Simulation summary

When RuCoNiAl (space group I-4m2) is calculated with r2SCAN, the a is 3.586 Å and the cell length c is 7.678 Å.